Computed values

DFT (r2SCAN) predicts that Mg5Pd2ZnIn2 [P4/mbm] has an imaginary part of the interband dielectric function at 0.5 eV of 159, an imaginary part of the interband dielectric function at 0.75 eV of 99, an imaginary part of the interband dielectric function at 1 eV of 52, an imaginary part of the interband dielectric function at 1.25 eV of 32, an imaginary part of the interband dielectric function at 1.5 eV of 24 and an imaginary part of the interband dielectric function at 2 eV of 13.